DFT results

| crystal | space group | functional | excess enthalpy over a mechanical mixture of P4332 BaSi2 and P4332 BaGe2 [meV per atom] |
|---|---|---|---|
| ordered BaSi1.25Ge0.75 | R3 | r²SCAN | 6.878 |